First-principles data

| crystal | symmetry | system | theory | remark | surface energy σ [J/m2] |
|---|---|---|---|---|---|
| Y2Sc2Te3Se2S2 | P-1 | (011) surface | r2SCAN | - | 0.28 |
| RhNi$_3$NaCs$_2$Te$_6$ | R$\bar{3}$m, rhombohedral | (0001) surface, NM calculation | r2SCAN | may be polar | 0.30 |
| indium gallium aluminum antimonide InGa$_2$Al$_2$Sb$_5$ | C2, monoclinic | (12$\bar{3}$) surface | r2SCAN+rVV10 | - | 0.69 |
| Be$_{10}$O$_7$N$_2$ | R3m, rhombohedral | (11$\bar{2}$0) surface | r2SCAN | - | 1.59 |
| Sc$_3$Tl$_3$Te$_2$Se$_4$ | C2/m, monoclinic | (001) surface | r2SCAN | - | 0.16 |
| Sc-Co-Ru-In compound Sc$_3$CoRu$_3$In | R$\bar{3}$m, rhombohedral | (40$\bar{4}$1) surface | r2SCAN | - | 2.06 |
| marcasite-type RuAs2 | Pnnm | (010) surface | r2SCAN | - | 1.44 |
| copper aluminum sulfide CuAlS$_2$ | P$\bar{4}$2c, tetragonal | (101) surface | r2SCAN | - | 0.75 |
| Pt3Cu2In3 | Cmcm | (310) surface | r2SCAN | - | 1.19 |
| In$_4$Zn$_{12}$MgLi$_{12}$Ge$_{16}$ | I$\bar{4}$3m, cubic | (110) surface | r2SCAN | - | 0.65 |
| hafnium titanium boride HfTiB$_4$ | P6/mmm, hexagonal | (10$\bar{1}$2) surface | r2SCAN | - | 3.13 |
| thallium gold indium telluride TlAu$_2$InTe$_4$ | I222, orthorhombic | (010) surface | r2SCAN | - | 0.07 |